1. Rb2CaMgBi2 (P-4m2): DFT-r2SCAN lattice constant a 5.197 Å, lattice constant c 8.729 Å
2. epsilon-Fe5Al8, Be on the Fe site (12-fold site), 1 in 10: DFT-r2SCAN lattice constant a 8.774 Å, mean distance from the doped site to its 12 nearest neighbours 2.599 Å, change in volume per atom 0.226 %
3. ordered AlP0.125As0.375Sb0.5 (R3m), Sn on the Sb site (site 1 of 4), 25% Sn: DFT-r2SCAN lattice constant a 4.142 Å, lattice constant c 83.29 Å, mean distance from the doped site to its 4 nearest neighbours 2.696 Å, change in volume per atom -0.035 %
4. LaCo4Al (P-6m2), Zn substituting for Al, 1 in 6: DFT-r2SCAN lattice constant a 5.206 Å, lattice constant c 3.866 Å, mean distance from the doped site to its 6 nearest neighbours 2.485 Å, change in volume per atom -0.206 %
5. alpha-PbO2-type GeO2 (Pbcn), P substituting for Ge, 1 in 8: DFT-r2SCAN lattice constant a 4.325 Å, lattice constant b 5.324 Å, lattice constant c 4.784 Å, mean distance from the doped site to its 6 nearest neighbours 1.753 Å, change in volume per atom 0.577 %
6. Zr3C2Si (P63/mmc), Ga on the Si site, 1 in 8: DFT-r2SCAN lattice constant a 3.344 Å, lattice constant c 18.91 Å, mean distance from the doped site to its 6 nearest neighbours 2.889 Å, change in volume per atom 0.340 %
7. MgCu2In, (110) slab, about 11 Å thick: DFT-PBEsol lattice constant a 4.433 Å, lattice constant b 6.269 Å, mean distance to the nearest neighbour 2.666 Å, height between the outermost atoms 9.365 Å
8. IrSF (P3m1): r2SCAN+D3(BJ) lattice constant a 3.349 Å, lattice constant c 4.730 Å, density 8.792 g/cm³, mean distance to the nearest neighbour 2.249 Å, mean spacing of the layers 4.730 Å